When OH on Si-terminated MnP-type RhSi(011) (cell axes b < a < c) pre-covered with 12.6 Si/nm² (supercell area of 1.58 nm²) is calculated with rev-vdW-DF2 (remark: the surface itself rearranges; the layer rearranges into a higher form than its reference, and a lower one may exist; the search may have missed a lower arrangement of the layer), the q_ads (Bader) is -0.84 e, the ΔΦ_ads is 0.01 eV and the largest harmonic frequency of the adsorbed species is 3538 cm-1.

We ran rev-vdW-DF2 on atomic H adsorbed on Si-terminated TaSi2(10-12) precovered with 15.7 H per nm² (1.53 nm² cell) (remark: the surface itself rearranges; the layer has a lower arrangement that the search missed; the search may have missed a lower arrangement of the layer) and found that its q_ads (Bader) is -0.60 e, its ΔΦ_ads is -0.09 eV and its largest harmonic frequency of the adsorbed species is 1627 cm-1.

When NiH(tmeda)Cl adsorbed on Al-terminated NiAl(100) (tmeda: tetramethylethylenediamine) is calculated with rev-vdW-DF2, the q_ads (Bader) is -2.27 e, the ΔΦ upon adsorption (1 adsorbate per 1.49 nm²) is -1.09 eV and the largest harmonic frequency of the adsorbed species is 3062 cm-1.

We ran rev-vdW-DF2 on Al(C2H5)Cp adsorbed on Al-terminated Ni2Al3(10-11) (remark: an adsorbate's ring lies on the surface, and has nearly left its metal) and found that its q_ads (Bader) is -1.69 e, its ΔΦ upon adsorption (1 adsorbate per 1.21 nm²) is -0.06 eV and its largest harmonic frequency of the adsorbed species is 3098 cm-1.

We ran rev-vdW-DF2 on CH₂NC(CH₃)NCH on the Al/Ru-terminated (110) surface of RuAl (remark: some starts fell apart, so it may be short-lived) and found that its q_ads (Bader) is -1.33 e, its ΔΦ upon adsorption (1 adsorbate per 1.01 nm²) is -0.85 eV and its largest harmonic frequency of the adsorbed species is 3042 cm-1.

When Si2H6 adsorbed on Ir(211) precovered with 1.6 acac per nm² (1.82 nm² cell, acac: acetylacetonate) is calculated with rev-vdW-DF2 (remark: it may split as it lands; the layer has a lower arrangement that the search missed), the q_ads (Bader) is 0.00 e, the ΔΦ_ads is 0.27 eV and the largest harmonic frequency of the adsorbed species is 2174 cm-1.

When SiH₃Cl adsorbed on Si-terminated NbSi₂(101̄2) precovered with 16.3 F per nm² (supercell area of 1.53 nm²) is calculated with rev-vdW-DF2 (remark: the surface itself rearranges; an adsorbed state may be short-lived; it may split as it lands; the layer has a lower arrangement that the search missed; may include a further rebuilding of the surface), the q_ads (Bader) is 0.04 e, the ΔΦ_ads is -0.19 eV and the largest harmonic frequency of the adsorbed species is 2205 cm-1.

We ran rev-vdW-DF2 on TaF₅ adsorbed on Al-terminated Al₃Ta(110) precovered with 17.2 H per nm² (supercell area of 1.4 nm²) (remark: the surface itself rearranges; the search may have missed a lower arrangement of the layer; may include a further rebuilding of the surface) and found that its q_ads (Bader) is -0.29 e, its ΔΦ_ads is 0.00 eV and its largest harmonic frequency of the adsorbed species is 686 cm-1.

When SiH₃Cl adsorbed on (112)-oriented, Si-terminated tetragonal MoSi₂ after prior adsorption of 16.9 F atoms/nm² (supercell area of 1.24 nm²) is calculated with rev-vdW-DF2 (remark: the surface itself rearranges; the layer has a lower arrangement that the search missed; may include a further rebuilding of the surface), the q_ads (Bader) is 0.04 e, the ΔΦ_ads is -0.32 eV and the largest harmonic frequency of the adsorbed species is 2208 cm-1.

When Mo(CO)₆ on unpassivated, bare Pd(111) (molecularly adsorbed at 0.95 per nm²) is calculated with r²SCAN+rVV10 (remark: at best metastable, as a reacted form is lower in r2SCAN+rVV10), the adsorbate net charge from Bader analysis is -0.30 e and the change in work function on adsorption (ΔΦ) is 0.17 eV.

When the H adatom on Al/Sc-terminated Al₃Sc(111) at an initial Br coverage of 8.6 nm⁻² (supercell area of 1.16 nm²) is calculated with rev-vdW-DF2, the q_ads (Bader) is -0.81 e, the ΔΦ_ads is 0.02 eV and the largest harmonic frequency of the adsorbed species is 1272 cm-1.

We ran rev-vdW-DF2 on atomic H adsorbed on Ru/Si-terminated CsCl-type RuSi(110) precovered with 12.3 O per nm² (0.97 nm² cell) (remark: the surface itself rearranges; an adsorbed state may be short-lived; the layer has a lower arrangement that the search missed; the search may have missed a lower arrangement of the layer; may include a further rebuilding of the surface) and found that its q_ads (Bader) is -0.16 e, its ΔΦ_ads is -0.11 eV and its largest harmonic frequency of the adsorbed species is 1449 cm-1.

We ran rev-vdW-DF2 on CH₃N on the Sc/Si-terminated ScSi(010) surface (c < a < b setting) and found that its q_ads (Bader) is -1.34 e, its ΔΦ upon adsorption (1 adsorbate per 1.16 nm²) is -0.05 eV and its largest harmonic frequency of the adsorbed species is 2941 cm-1.

When Zr(NMe2)4 adsorbed on a free monolayer of WS2 (molecularly adsorbed at 0.72 per nm²) is calculated with r²SCAN+rVV10, the adsorbate net charge from Bader analysis is 0.08 e and the E_vac(after adsorption) − E_vac(before adsorption) is -0.23 eV.

When MoO₂(acac)2 on Zn-precovered Mo(110) (14.3 Zn per nm²) (1.75 nm² cell, acac: acetylacetonate) is calculated with rev-vdW-DF2, the q_ads (Bader) is -1.00 e, the ΔΦ_ads is -1.06 eV and the largest harmonic frequency of the adsorbed species is 3116 cm-1.

When SiH2Cl adsorbed on Si-terminated tetragonal WSi2(112) precovered with 9.6 CO per nm² (1.24 nm² cell) is calculated with rev-vdW-DF2 (remark: the surface itself rearranges; the layer rearranges into a lower form than its reference; the layer has a lower arrangement that the search missed; the search may have missed a lower arrangement of the layer; may include a further rebuilding of the surface; the layer is metastable), the q_ads (Bader) is 0.12 e, the ΔΦ_ads is 0.24 eV and the largest harmonic frequency of the adsorbed species is 2202 cm-1.